{"formula": "hexagonal delafossite CuYO2", "xc": "HSE06", "remark": "doubtful: two programs disagree under PBEsol", "extinction coefficient at 193 nm": 0.614}
{"formula": "HSbS2", "sg": "C2/m", "xc": "rev-vdW-DF2", "extinction coefficient at 193 nm": 1.797}
{"formula": "Al4Ga4P5As3", "sg": "Pmm2", "case": "at a pressure of 8 GPa", "xc": "r2SCAN", "remark": "doubtful", "extinction coefficient at 193 nm": 3.006}
{"formula": "ScB4N5", "sg": "Imm2", "xc": "PBEsol", "extinction coefficient at 193 nm": 1.443}
{"formula": "AuNCO", "sg": "Pm", "xc": "rev-vdW-DF2", "extinction coefficient at 193 nm": 1.596}
{"formula": "NiSrH6", "sg": "R-3m", "xc": "PBEsol", "extinction coefficient at 193 nm": 0.885, "long-wavelength refractive index (mean over directions)": 2.425, "birefringence (extraordinary less ordinary index)": 0.144}
{"formula": "NaLi3ZrSe2S2", "sg": "Cmm2", "xc": "PBEsol", "extinction coefficient at 193 nm": 1.069}
{"formula": "SnSiO3", "sg": "Cmcm", "xc": "PBEsol", "extinction coefficient at 193 nm": 1.077}